{"formula": "amorphous MoO3 with 4.1 OH per nm² (a model of molybdenum's native oxide)", "case": "bis(ethylcyclopentadienyl)ruthenium adsorbed on a full inhibitor layer of bis(dimethylamino)dimethylsilane (bound by SiMe2(NMe2)2 + H* → SiC4H12N* + C2H7N; 2.0 per nm²), less one molecule per cell,, 1.46 nm² cell", "xc": "r2SCAN+rVV10", "remark": "one patch of a glass that a learned potential made; the adsorbed precursor is ionized, so this holds only at about one per cell", "nearest-neighbour distance from the molecule's H to inhibitor N [Å]": 2.41, "height of the precursor's Ru relative to the undisturbed layer's topmost non-H atom [Å]": -0.6, "net molecular charge in the adsorbed state (Bader partitioning) [e]": 0.48}